formula, space group, system, method, remark, ⁵⁵Mn NQCC (eQV_zz/h) [MHz], electric field gradient asymmetry parameter
wurtzite GaN, P63mc, "Mn on Ga's site next to S on N's site, charge 0, spin 5/2, about Cs symmetry, nucleus: Mn with 3 N at 2.02 to 2.03 Å and 1 S at 2.33 Å, part of the defect and with the most spin", HSE06, not checked against measurements, 71.0, 0.03